Compound & Symmetry & Functional & Remark & Result \\
\hline
hexagonal Au2Ge3 & P63/mmc & r2SCAN meta-GGA & - & density 10.1 g/cm³ \\
rhombohedral NaMgGaS3O12 & R3c & r2SCAN meta-GGA & - & mean Bader charge (Na) 0.91 e; mean Bader charge (Mg) 1.80 e; mean Bader charge (Ga) 2.17 e; mean Bader charge (S) 4.16 e; mean Bader charge (O) -1.45 e \\
tetragonal Ga2Cu5Fe & P4/mmm & r2SCAN meta-GGA & - & nearest neighbours (Cu–Cu) 2.55 Å; nearest neighbours (Cu–Ga) 2.55 Å; nearest neighbours (Fe–Cu) 2.58 Å \\
hexagonal PrCsS2 & P63/mmc & r2SCAN+rVV10 & 4f levels left out & gap slope with pressure -34.8 meV/GPa; calculated gap slope with log volume 1.50 eV; calculated least direct gap slope with log volume 2.19 eV; hydrostatic bulk modulus 43.0 GPa \\
triclinic C6H10N4O4 & P-1 & r2SCAN+rVV10 & - & shear modulus 8.6 GPa; Young's modulus 22.1 GPa; Poisson ratio 0.29; density 1.64 g/cm³; hydrostatic bulk modulus 15.4 GPa; universal anisotropy index 7.3 \\
cubic RuMnCrV & F-43m & r2SCAN meta-GGA & - & shear modulus 96.6 GPa; Young's modulus 242 GPa; Poisson ratio 0.25; density 7.98 g/cm³; hydrostatic bulk modulus 164 GPa; universal anisotropy index 0.03 \\
Ca3Y3ScSe8 & R-3m & r2SCAN+rVV10 & - & permittivity at 633 nm (ε1) 3.8; permittivity at 633 nm (ε2) 0.67 \\
tetragonal Al2MnTi5 & I4/mmm & r2SCAN meta-GGA & - & unscreened plasma energy of free electrons 2.96 eV; least unscreened plasma energy over polarisations 2.18 eV; lowest plasmon 16.42 eV; sunlight absorbed by an opaque piece 43 %; daylight through a 10 nm film 18 %; width of hyperbolic range 0.00 eV \\
KLaTi2O6 & C2/c & r2SCAN meta-GGA & - & r2SCAN gap without the coupling 4.59 eV \\
orthorhombic TiMg2CeN4 & Pmn21 & r2SCAN meta-GGA & - & field gradient Vzz (Ti) 4.56 ×10²¹ V/m²; field gradient's asymmetry (Ti) 0.53; quadrupole coupling size (Ti) 27.2 MHz; highest NQR line (Ti) 5.66 MHz \\
LuAu3Al7 & R-3c & r2SCAN meta-GGA & - & states at the Fermi level per eV per atom of its element (Lu 5d) 0.28; states at the Fermi level per eV per atom of its element (Lu 4f) 0.001; states at the Fermi level per eV per atom of its element (Au 5d) 0.035; states at the Fermi level per eV per atom of its element (Al 3p) 0.16 \\
monoclinic Al3Au2Sr & C2/m & r2SCAN meta-GGA & - & interband ε2 (0.5 eV) 82; interband ε2 (0.75 eV) 52; interband ε2 (1 eV) 30; interband ε2 (1.25 eV) 23; interband ε2 (1.5 eV) 18; interband ε2 (2 eV) 13 \\